## PbMgS2 (#160), at a pressure of 6 GPa
DFT-LDA results
V/N: 24.0 Å³ per atom

## Ti3Mo3Co7 (#160)
r²SCAN+rVV10 results
V/N: 12.4 Å³ per atom